monoclinic In2Si2O7 (indium disilicate) in C2/m, monoclinic, (110) face, film thickness 10.3 Å by LDA => conduction band minimum below the vacuum level 5.16 eV
monoclinic Al2Se3 (aluminum selenide) in Cc, monoclinic, (010) face, film thickness 10.0 Å by PBEsol => conduction band minimum below the vacuum level 4.14 eV
trigonal InGaP2 in P3m1, trigonal, (11-20) face, film thickness 4.0 Å by PBE => conduction band minimum below the vacuum level 3.73 eV
chalcopyrite ZnGeP2 in I-42d, (110) surface, 3.8 Å film by PBEsol => conduction band minimum below the vacuum level 4.43 eV [experiment: ZnGeP2 (I-42d): electron affinity = 3.58 eV]
monoclinic Hf2ZrSe6 in C2/m, monoclinic, two-dimensional crystal, thickness of 2 layers by vdW-DF-C09 => conduction band minimum below the vacuum level 5.19 eV
SnPtSe3S, two-dimensional crystal by HSE06 => conduction band minimum below the vacuum level 4.55 eV
stishovite (silica) in P4_2/mnm, tetragonal, (101) face, film thickness 4.5 Å by PBE+D4 => conduction band minimum below the vacuum level 2.09 eV [experiment: SiO2 (phase not stated): electron affinity = 0.9 eV]
Cd3ZnS2Se2 in Cm, (010) surface, 4.1 Å film by PBEsol => conduction band minimum below the vacuum level 3.68 eV
hexagonal cadmium selenide, (11-20) face, film thickness 8.6 Å by WC => conduction band minimum below the vacuum level 4.28 eV [experiment: CdSe (wurtzite, P63mc): electron affinity = 4.95 eV (300 K)]
monoclinic PtSSe in P2_1/m, monoclinic, two-dimensional crystal, 1-layer-thick film by r2SCAN => conduction band minimum below the vacuum level 4.45 eV
CaAl2Si2-type BaCd2As2, (10-11) face, film thickness 3.5 Å by HSE06 => conduction band minimum below the vacuum level 2.69 eV
monoclinic MnPtS4 in P2/m, monoclinic, two-dimensional crystal, thickness of 2 layers by rev-vdW-DF2 => conduction band minimum below the vacuum level 5.83 eV